DFT results

ordered GeSe0.25S0.75 in P-1, C replacing Se, an ordered alloy / DFT-HSE06 (remark: this charge state isn't settled) / d_NN(C–Ge) at q = 0: 1.95 Å / off-center displacement of C (charge state 0): 0.39 Å / d_NN(C–Ge) at q = -2: 2.03 Å / off-center displacement of C (charge state -2): 0.27 Å